First-principles data

We ran r²SCAN on CsLaPd<sub>4</sub>Si<sub>4</sub> (space group P4/mmm) and found that its volume is 22.1 Å³/atom.
When LaMoN<sub>3</sub> (space group R3c) is calculated with GGA-PBEsol, the volume is 12.7 Å³/atom.
When ScAl<sub>2</sub>Se<sub>4</sub> (space group R-3m) (nonmagnetic calculation) is calculated with r²SCAN+rVV10, the density is 4.11 g/cm³, the cohesive energy is 4.42 eV/atom and the states at Fermi level is 0.418 per eV per atom.
We ran r²SCAN on Hf<sub>9</sub>Ta<sub>7</sub>N<sub>24</sub> (space group Pm) and found that its bulk modulus is 283 GPa.
We ran r²SCAN on SrSc39O5N35 (space group P4/m) and found that its bulk modulus is 206 GPa.
When the (130) surface of Ca2GaAlO5 (space group Pnma) is calculated with r²SCAN, the ionization energy is 5.67 eV.
When vanadyl molybdate (space group Pnma) is calculated with HSE, the calculated least direct gap is 1.70 eV. Measurements on VMoO5 (P4/n) find an optical gap of 0.9 eV (direct allowed extrapolation, lower of two edges, photoacoustic spectroscopy).
When SrBi2O4 (space group C2/m) is calculated with HSE, the volume is 20.2 Å³/atom.